| Compound | Symmetry | System | Theory | Remark | Result |
|---|---|---|---|---|---|
| MgGeAs2O8 | C2/m | - | hybrid DFT (HSE06) | - | calculated band gap 4.1 eV |
| RuMo3CN | Imm2 | - | DFT (r2SCAN) | - | formation energy -0.1 eV/atom |
| Rh2Mg2Ge | C2/m | - | DFT (r2SCAN) | - | lattice constant a 8.746 Å; lattice constant b 5.614 Å; lattice constant c 3.794 Å; density 6.465 g/cm³; mean distance to the nearest neighbour 2.551 Å; mean distance from Mg to its 6 nearest neighbours 2.800 Å |
| Zn2Cd3SeS3Te | Cm | - | optB88-vdW | doubtful: the gap is so narrow that the bands may be inverted | mean electron effective mass 0.07 m_e |
| PdTiZr | I4mm | - | DFT-PBEsol | - | elastic Debye temperature 310.1 K |
| TeSeO6 | R-3 | +2.4% uniaxial strain along [0001] | hybrid DFT (HSE06) | - | calculated band gap 2.4 eV |
| Al2PBi | Pmc21 | - | MGGAC | - | calculated band gap 1.2 eV |
| Y2LaNC2 | P-3m1 | - | PET-OMAD-S (machine-learned potential) | - | volume 17 Å³/atom |
| Sc4Sb2AsTe | Cmmm | - | DFT-PBEsol | - | lowest optical phonon at the zone centre (negative if imaginary) 72.91 cm⁻¹ |
| CuPtMg2 | Cmmm | keeping the Mg2PtPd lattice | WC | doubtful | mean Fermi velocity 8.168 10⁵ m/s |
| In2NaRbBr4 | P2/m | - | DFT (r2SCAN) | - | mean distance from the Rb site to its 6 nearest neighbours 3.327 Å |
| HfPtO4 | I41md | - | HSEsol | - | calculated band gap 2.8 eV |
| WB4 | P63/mmc | - | PET-OMAD-S (machine-learned potential) | without LO-TO splitting | highest zone-center phonon frequency 926 cm-1 |
| Zr2Hf2C | P-3m1 | - | DFT-PBEsol | - | calculated band gap 0.0 eV |
| Si2Cl | R-3m | - | rev-vdW-DF2 | - | calculated band gap 1.1 eV |
| GaCuPdIr | F-43m | pressurized to 2.5 GPa | hybrid DFT (HSE06) | - | volume 13 Å³/atom |
| TaZrAs2 | P-6m2 | - | r2SCAN+rVV10 | - | density of states within about 0.2 eV of the Fermi level 0.487 states/eV per atom |
| Ru2WNbTa2 | Cmmm | +3% axial strain in the [001] direction | DFT (r2SCAN) | - | calculated band gap 0.0 eV |
| Si3GeC6 | Cm | - | vdW-DF-cx | doubtful: it includes the strain energy of another functional's geometry | formation energy 0.7 eV/atom |
| InB4P4Sb | I-4 | - | DFT-PBEsol | - | formation energy -0.1 eV/atom |
| AlNi2Ti | P63/mmc | - | DFT-PBEsol | - | phonon-limited resistivity at 300 K 24 μΩ cm |
| Ir2HfSc2 | P-3m1 | +2.25% [11-20] uniaxial strain, lateral dimensions fixed | rev-vdW-DF2 | - | density of states within about 0.2 eV of the Fermi level 0.606 states/eV per atom |
| PbZrO4 | I-4m2 | - | DFT (r2SCAN) | doubtful: the cell and its end members may not have kept one structure | energy of mixing from PbO2 and ZrO2 in the I41/amd structure 23.48 meV/atom |
| Ti2HfZn3N6 | C2/m | - | PET-OMat-S (machine-learned potential) | without LO-TO splitting | highest zone-center phonon frequency 687 cm-1 |
| TiScP2 | I41/amd | - | DFT (r2SCAN) | - | density 3.784 g/cm³; mean distance to the nearest neighbour 2.533 Å; lattice constant a 5.139 Å; lattice constant c 10.29 Å; mean distance from the Ti site to its 6 nearest neighbours 2.553 Å |
| Cd2Zn3S3Se2 | Imm2 | - | DFT-PBEsol | - | bulk modulus 66 GPa |
| AlMoFe | P-3m1 | - | DFT (r2SCAN) | not the ground state | formation energy -0.1 eV/atom |
| YLa3S6 | P3m1 | -1% isotropic strain within the (11-20) plane | DFT-PBEsol | - | calculated band gap 1.9 eV |
| PtBaTl2O4 | I-4m2 | - | DFT-PBEsol | - | formation energy -1.1 eV/atom |
| HfY2O5 | Cmcm | keeping the La2HfO5 lattice | HSEsol+SOC | - | calculated smallest direct gap 5.235 eV |
| TiCrSi4C6 | Pmm2 | - | hybrid DFT (HSE06) | - | largest spin moment on one atom 2.006 μB |
| Co5Pd | P-3m1 | at 15 GPa | MEAM (force field) | without LO-TO splitting | highest zone-center phonon frequency 351 cm-1 |